DFT results

Q: What does DFT-r2SCAN give for the cesium barium antimonide CsBaSb (P-62m)?
A: The shear modulus G is 9 GPa and the Young's modulus of elasticity is 24 GPa.

Q: What does DFT-r2SCAN give for the (101) surface plane of lead vanadium oxide PbV4O12 (Pbcn)?
A: The VBM depth below vacuum is 8.89 eV.

Q: What does r2SCANh give for the strontium zinc nitride SrZn2N2 (P-3m1)?
A: The net magnetization is 0.00 μB/atom.

Q: What does r2SCAN+rVV10 give for the (0001) surface of β-GaS (P63/mmc)?
A: The VBM depth below vacuum is 6.18 eV.
In the lab, GaS (P63/mmc) shows an ionisation energy of 6.5 eV.